First-principles data

Q: What does r²SCAN give for Ta5Ga2Ge (I4/mcm)?
A: The 4s-projected electron count per Ge site in the occupied bands is 1.3, the band center ε_4s − E_F of occupied Ge states is -9.64 eV, the 4p-projected electron count per Ge site in the occupied bands is 3.0 and the band center ε_4p − E_F of occupied Ge states is -3.70 eV.

Q: What does r²SCAN give for Ni2Ru2Ir5 (P-1)?
A: The 3d-projected electron count per Ni site in the occupied bands is 8.8, the band center ε_3d − E_F of occupied Ni states is -2.09 eV, the 4d-projected electron count per Ru site in the occupied bands is 7.2, the band center ε_4d − E_F of occupied Ru states is -3.32 eV, the 5d-projected electron count per Ir site in the occupied bands is 7.8 and the band center ε_5d − E_F of occupied Ir states is -3.96 eV.

Task: estimate the r²SCAN result for ordered Ba0.8Sr0.2In (P4/mmm).
Answer: 5p-projected electron count per Ba site in the occupied bands 6.0, band center ε_5p − E_F of occupied Ba states -14.18 eV, 5s-projected electron count per In site in the occupied bands 1.7, band center ε_5s − E_F of occupied In states -5.05 eV, 5p-projected electron count per In site in the occupied bands 2.6 and band center ε_5p − E_F of occupied In states -1.14 eV

Q: What does r²SCAN give for Cs3Rb3Zn2O5 (Cm)?
A: The 2p-projected electron count per O site in the occupied bands is 5.4 and the VBM-referenced center of mass of the occupied O 2p partial DOS is -1.15 eV.

Q: What does r²SCAN give for TlCrOsO6 (P312)?
A: The 5d-projected electron count per Os site in the occupied bands is 5.1, the band center ε_5d − E_F of occupied Os states is -5.04 eV, the 2p-projected electron count per O site in the occupied bands is 4.8 and the band center ε_2p − E_F of occupied O states is -4.15 eV.

Q: What does r²SCAN give for In9Sn2Bi (P4/mmm)?
A: The 5s-projected electron count per In site in the occupied bands is 1.4, the band center ε_5s − E_F of occupied In states is -4.38 eV, the 5p-projected electron count per In site in the occupied bands is 1.6, the band center ε_5p − E_F of occupied In states is -3.73 eV, the 5s-projected electron count per Sn site in the occupied bands is 1.6 and the band center ε_5s − E_F of occupied Sn states is -6.45 eV.

Q: What does r²SCAN give for Ba4Bi3MnO12 (Im-3m)?
A: The 3d-projected electron count per Mn site in the occupied bands is 4.9, the band center ε_3d − E_F of occupied Mn states is -3.21 eV, the 2p-projected electron count per O site in the occupied bands is 5.1 and the band center ε_2p − E_F of occupied O states is -2.96 eV.

Q: What does r²SCAN give for Cu5Au6As (Immm)?
A: The 4p-projected electron count per As site in the occupied bands is 3.8 and the band center ε_4p − E_F of occupied As states is -4.14 eV.

Task: estimate the r²SCAN+rVV10 result for AgCuIn2Se4 (I-42m).
Answer: 4d-projected electron count per Ag site in the occupied bands 9.8, band center ε_4d − E_F of occupied Ag states -3.65 eV, 3d-projected electron count per Cu site in the occupied bands 9.8, band center ε_3d − E_F of occupied Cu states -1.71 eV, 5s-projected electron count per In site in the occupied bands 1.0 and band center ε_5s − E_F of occupied In states -6.58 eV

Q: What does r²SCAN give for LiCd4Ge5O14(OH) (P-1)?
A: The 2p-projected electron count per O site in the occupied bands is 5.1, the VBM-referenced center of mass of the occupied O 2p partial DOS is -2.44 eV, the 1s-projected electron count per H site in the occupied bands is 0.3 and the VBM-referenced center of mass of the occupied H 1s partial DOS is -6.48 eV.

Q: What does r²SCAN+rVV10 give for cubic Cs3Sb (Fm-3m)?
A: The 5p-projected electron count per Cs site in the occupied bands is 5.9, the VBM-referenced center of mass of the occupied Cs 5p partial DOS is -10.09 eV, the 5s-projected electron count per Sb site in the occupied bands is 1.8, the VBM-referenced center of mass of the occupied Sb 5s partial DOS is -7.19 eV, the 5p-projected electron count per Sb site in the occupied bands is 4.8 and the VBM-referenced center of mass of the occupied Sb 5p partial DOS is -0.45 eV.

Q: What does r²SCAN give for AgRuVO6 (C2/c)?
A: The 2p-projected electron count per O site in the occupied bands is 4.8 and the VBM-referenced center of mass of the occupied O 2p partial DOS is -3.69 eV.

Task: estimate the r²SCAN result for Ba8AlSn2 (C2/m).
Answer: 5p-projected electron count per Sn site in the occupied bands 4.3 and band center ε_5p − E_F of occupied Sn states -1.48 eV

Q: What does r²SCAN give for Mg5TiAu6 (Immm)?
A: The 3d-projected electron count per Ti site in the occupied bands is 3.0, the band center ε_3d − E_F of occupied Ti states is -2.08 eV, the 5d-projected electron count per Au site in the occupied bands is 9.8 and the band center ε_5d − E_F of occupied Au states is -5.12 eV.

Q: What does r²SCAN give for La3IrAg (Pnma)?
A: The 4d-projected electron count per Ag site in the occupied bands is 9.7 and the band center ε_4d − E_F of occupied Ag states is -5.06 eV.

Q: What does r²SCAN+rVV10 give for BaIn2P2 (P63/mmc)?
A: The 5p-projected electron count per Ba site in the occupied bands is 6.0, the VBM-referenced center of mass of the occupied Ba 5p partial DOS is -13.89 eV, the 5s-projected electron count per In site in the occupied bands is 1.1, the VBM-referenced center of mass of the occupied In 5s partial DOS is -6.22 eV, the 5p-projected electron count per In site in the occupied bands is 1.8 and the 3p-projected electron count per P site in the occupied bands is 4.2.